At the r2SCAN+rVV10 level, ZnTl2SiTe4 (I-42m) shows a crystal density of 6.95 g/cm³, a ΔE vs. competing phases of -12 meV per atom and a cohesive energy (E_coh) of 3.00 eV per atom.
At the r²SCAN level, YCrWO6 (P312) shows a crystal density of 6.39 g/cm³, a ΔE vs. competing phases of 37 meV per atom and a cohesive energy (E_coh) of 6.47 eV per atom.
At the r²SCAN level, Al2ZnGeN4 (Pmn2_1) shows a crystal density of 4.73 g/cm³, a ΔE vs. competing phases of -3 meV per atom and a cohesive energy (E_coh) of 4.95 eV per atom.
According to r2SCAN+rVV10, AgCd2InS4 (I-4) has a crystal density of 4.85 g/cm³, a ΔE vs. competing phases of 8 meV per atom and a cohesive energy (E_coh) of 3.26 eV per atom.
Measurements on SnP (hexagonal) find a density of 4.98 g/cm³ (298 K). At the r²SCAN level, tin monophosphide (I4/mmm) shows a crystal density of 5.32 g/cm³, a cohesive energy (E_coh) of 3.16 eV per atom and a density of states at the Fermi level of 0.382 per eV per atom.
At the r2SCAN+rVV10 level, In3As2P (Imm2) shows a crystal density of 5.34 g/cm³, a ΔE vs. competing phases of 2 meV per atom and a cohesive energy (E_coh) of 3.29 eV per atom.
At the r²SCAN level, Ge2Si (Cmcm) shows a crystal density of 4.11 g/cm³, a ΔE vs. competing phases of 115 meV per atom and a cohesive energy (E_coh) of 4.03 eV per atom.
At the r²SCAN level, Pd3S4 (Pm-3n) shows a crystal density of 5.31 g/cm³, a cohesive energy (E_coh) of 3.58 eV per atom and a density of states at the Fermi level of 0.62 per eV per atom.
At the r2SCAN+U level, VMoO5F (P-1) shows a crystal density of 4.01 g/cm³ and a ΔE vs. competing phases of 19 meV per atom.
According to r2SCAN+rVV10, Sn19Zn4Sr3Ba (R3m) has a crystal density of 5.87 g/cm³, a ΔE vs. competing phases of 57 meV per atom and a cohesive energy (E_coh) of 3.24 eV per atom.
According to r²SCAN, BeGeTeO6 (P4_2nm) has a crystal density of 6.02 g/cm³, a ΔE vs. competing phases of 85 meV per atom and a cohesive energy (E_coh) of 4.62 eV per atom.
At the r2SCAN+rVV10 level, MoNS (P6_3/mmc) shows a crystal density of 5.82 g/cm³, a ΔE vs. competing phases of 94 meV per atom and a cohesive energy (E_coh) of 5.28 eV per atom.
According to optB86b-vdW, Pt2KSe3 (R-3m) has a crystal density of 7.32 g/cm³ and a ΔE vs. competing phases of -20 meV per atom.
At the r²SCAN level, Ag4Pd4YLu (Amm2) shows a crystal density of 10.60 g/cm³, a ΔE vs. competing phases of 16 meV per atom, a cohesive energy (E_coh) of 4.21 eV per atom and a density of states at the Fermi level of 0.17 per eV per atom.
According to r²SCAN, Cs2PbGe (P-42c) has a crystal density of 4.91 g/cm³, a ΔE vs. competing phases of 10 meV per atom and a cohesive energy (E_coh) of 2.37 eV per atom.
According to r²SCAN, Au2K3 (P4_2/mnm) has a crystal density of 4.94 g/cm³, a ΔE vs. competing phases of 27 meV per atom, a cohesive energy (E_coh) of 2.14 eV per atom and a density of states at the Fermi level of 0.35 per eV per atom.
According to r²SCAN, Ba3LaAlGeO8 (P21/m) has a crystal density of 5.76 g/cm³, a ΔE vs. competing phases of 14 meV per atom and a cohesive energy (E_coh) of 5.92 eV per atom.
At the r²SCAN level, RhCuO2 (P6_3/mmc) shows a crystal density of 7.04 g/cm³, a ΔE vs. competing phases of -36 meV per atom and a cohesive energy (E_coh) of 4.54 eV per atom.
According to r2SCAN+U, Ti2CaO4 (Cmcm) has a crystal density of 4.28 g/cm³ and a ΔE vs. competing phases of -65 meV per atom.
At the r2SCAN+U+rVV10 level, CuTeCl5 (P-1) shows a crystal density of 3.45 g/cm³ and a ΔE vs. competing phases of 18 meV per atom.
At the r²SCAN level, Ga2ZnIr2OsGe2 (Pnn2) shows a crystal density of 12.78 g/cm³, a ΔE vs. competing phases of 51 meV per atom and a cohesive energy (E_coh) of 4.94 eV per atom.
Experimentally, BeI2 (phase not stated) has a density of 4.32 g/cm³ (298 K) and a cohesive energy of 2.52 eV per atom (heats of formation). According to r²SCAN, beryllium diiodide (Pna2_1) has a crystal density of 2.18 g/cm³, a ΔE vs. competing phases of 16 meV per atom and a cohesive energy (E_coh) of 2.76 eV per atom.
According to r²SCAN, InPt11Ba4 (R3m) has a crystal density of 14.04 g/cm³, a ΔE vs. competing phases of 14 meV per atom, a cohesive energy (E_coh) of 5.30 eV per atom and a density of states at the Fermi level of 0.55 per eV per atom.
According to vdW-DF3-opt2, LuS2 (P4/nmm) has a crystal density of 7.16 g/cm³, a ΔE vs. competing phases of 33 meV per atom and a density of states at the Fermi level of 0.15 per eV per atom.
At the r2SCAN+rVV10 level, GaBi2AsTe6 (R-3) shows a crystal density of 6.53 g/cm³, a ΔE vs. competing phases of 19 meV per atom and a cohesive energy (E_coh) of 2.84 eV per atom.
At the r²SCAN level, Sc2CS (R-3m) shows a crystal density of 3.65 g/cm³, a ΔE vs. competing phases of -62 meV per atom, a cohesive energy (E_coh) of 6.21 eV per atom and a density of states at the Fermi level of 0.03 per eV per atom.
According to r2SCAN+rVV10, Ga2InRu (P4_2/mnm) has a crystal density of 7.90 g/cm³, a ΔE vs. competing phases of 61 meV per atom, a cohesive energy (E_coh) of 4.13 eV per atom and a density of states at the Fermi level of 0.06 per eV per atom.
According to r2SCAN+rVV10, WTeSe (P6_3mc) has a crystal density of 9.40 g/cm³ and a cohesive energy (E_coh) of 4.85 eV per atom.
According to r²SCAN, RePN4 (I-4) has a crystal density of 3.97 g/cm³ and a cohesive energy (E_coh) of 5.07 eV per atom.
At the r2SCAN+rVV10 level, InSiPS (P6_3mc) shows a crystal density of 3.70 g/cm³, a ΔE vs. competing phases of 118 meV per atom and a cohesive energy (E_coh) of 3.86 eV per atom.
According to r²SCAN, Be2BaP2 (I4/mmm) has a crystal density of 3.98 g/cm³ and a cohesive energy (E_coh) of 4.14 eV per atom.
According to r²SCAN, Hf4GaGe3Te4 (P-42m) has a crystal density of 8.85 g/cm³, a ΔE vs. competing phases of 17 meV per atom, a cohesive energy (E_coh) of 4.82 eV per atom and a density of states at the Fermi level of 0.27 per eV per atom.